Simulation summary

* tetragonal Hf2TaNbCr8 (space group P-4m2, No. 115): MS-B86bl density of states within about 0.4 eV of the Fermi level 0.692 states/eV per atom